Simulation summary

* PdPtSi$_2$ (100) in Pmn2$_1$, 5.3 Å thick film: PBEsol nearest-neighbor distance averaged over all atoms 2.381 angstrom, film thickness t from the outermost nuclear positions 3.398 angstrom, smallest interatomic separation 2.362 angstrom
* GaInSSe in R3m, free-standing 2D crystal, 4-layer-thick film: PBE+D3(BJ) nearest-neighbor distance averaged over all atoms 2.512 angstrom, distance between the outermost atomic planes 29.06 angstrom, avg. interlayer spacing 8.005 angstrom
* rock-salt AsLa (001), 9.3 Å thick film: PBE nearest-neighbor distance averaged over all atoms 3.043 angstrom, film thickness t from the outermost nuclear positions 6.158 angstrom, smallest interatomic separation 3.007 angstrom
* zinc-blende GaN (110), 6.4 Å thick film: PBEsol nearest-neighbor distance averaged over all atoms 1.884 angstrom, film thickness t from the outermost nuclear positions 4.832 angstrom, smallest interatomic separation 1.844 angstrom
* fcc Ag (001), 8.1 Å thick film: PBEsol nearest-neighbor distance averaged over all atoms 2.841 angstrom, film thickness t from the outermost nuclear positions 6.015 angstrom, smallest interatomic separation 2.841 angstrom
* Co$_2$Fe (0001) in P-3m1, 12.3 Å thick film: PBE nearest-neighbor distance averaged over all atoms 2.503 angstrom, film thickness t from the outermost nuclear positions 10.28 angstrom, smallest interatomic separation 2.483 angstrom
* half-Heusler MnNiSb (110), 10.4 Å thick film: PBE nearest-neighbor distance averaged over all atoms 2.504 angstrom, film thickness t from the outermost nuclear positions 8.574 angstrom, smallest interatomic separation 2.400 angstrom
* InGaS2 in Pmn21, (100) surface, 5.7 Å film: PBEsol (remark: doubtful) nearest-neighbor distance averaged over all atoms 2.298 angstrom, smallest interatomic separation 2.153 angstrom
* CuSe (10-10) in P6$_3$/mmc, 13.4 Å thick film: PBE nearest-neighbor distance averaged over all atoms 2.561 angstrom, film thickness t from the outermost nuclear positions 12.36 angstrom, smallest interatomic separation 2.527 angstrom
* C$_5$Mo$_6$ (110) in C2/m, 8.9 Å thick film: PBE nearest-neighbor distance averaged over all atoms 2.012 angstrom, film thickness t from the outermost nuclear positions 7.470 angstrom, smallest interatomic separation 1.949 angstrom
* C$_4$Ta$_2$TiV (010) in C2/m, 6.1 Å thick film: PBEsol nearest-neighbor distance averaged over all atoms 2.051 angstrom, film thickness t from the outermost nuclear positions 4.623 angstrom, smallest interatomic separation 1.942 angstrom
* NbO$_4$Ti (100) in Cmmm, 9.9 Å thick film: r2SCAN nearest-neighbor distance averaged over all atoms 1.921 angstrom, film thickness t from the outermost nuclear positions 9.135 angstrom, smallest interatomic separation 1.823 angstrom
* ordered In$_{0.6}$Ga$_{0.4}$As (100) in I-4m2, 4.3 Å thick film: PBE nearest-neighbor distance averaged over all atoms 2.534 angstrom, film thickness t from the outermost nuclear positions 2.994 angstrom, smallest interatomic separation 2.428 angstrom
* rhombohedral FOY (0001) in R-3m, 6.3 Å thick film: PBEsol nearest-neighbor distance averaged over all atoms 2.273 angstrom, film thickness t from the outermost nuclear positions 4.526 angstrom, smallest interatomic separation 2.252 angstrom
* FeSb$_2$, (010) slab, thickness ~13 Å, P replacing the outermost Sb atoms: PBE nearest-neighbor distance averaged over all atoms 2.409 angstrom, distance between the outermost atomic planes 10.28 angstrom, nearest-neighbor distance between a substituted site and the rest of the film 2.122 angstrom
* LaSbTe (100) in P4/nmm, 8.7 Å thick film: PBEsol nearest-neighbor distance averaged over all atoms 3.035 angstrom, film thickness t from the outermost nuclear positions 7.169 angstrom, smallest interatomic separation 2.919 angstrom